Task: estimate the LAK on r2SCAN geometries result for an O atom (bonded to 2 In and 2 Ga at 1.90 to 2.26 Å) in amorphous InGaZnO4 (a-InGaZnO4) (undefected host, quenched structure no. 8) (remark: such values missed their lab check; a learned potential made the glass).
Answer: ¹⁷O quadrupolar coupling constant C_Q 2.34 MHz